Computed values

Formula & Symmetry & Case & Method & Ionisation energy [eV] \\
\hline
CuSrSb(11-20) surface & #194 & 8.9 Å slab & DFT-PBEsol & 3.7 \\
In4NP3(11-20) surface & #160 & 4.1 Å slab & DFT-r2SCAN & 5.7 \\
Li5AlO4 & Pmmn & (010) surface, 9.6 Å film & DFT-PBEsol & 4.9 \\
As2O3 & Fdd2 & sheet, 2 layers & PBE+D3(BJ) & 6.0 \\
Mg2AsCl(11-20) surface & #160 & 4.4 Å slab & DFT-HSE06 & 5.8 \\
GeSc2SeTe3(100) surface & #44 & 8.6 Å slab & DFT-PBEsol & 4.6 \\
NbYO4(001) surface & #13 & 10.5 Å slab & DFT-PBE & 6.9 \\
ScSbSeTe2 & - & sheet & DFT-HSE06 & 5.4 \\